DFT results

According to r2SCAN meta-GGA, La substituting for Hf at the (-111) twin boundary in monoclinic HfO2 (substituting for Hf 1.8 Å from the boundary plane, charge -1, one solute atom per 1.32 nm²) (remark: not checked against measurements; no finite-size charge correction; the two grains differ in potential) has a solute segregation energy, referenced to a substitutional site in bulk HfO2 (negative values favour segregation) of -0.67 eV.